First-principles data

crystal & method & remark & highest zone-center phonon [cm⁻¹] \\
\hline
double perovskite Y$_{2}$NiMnO$_{6}$ & r2SCAN+U & without LO-TO splitting & 645 \\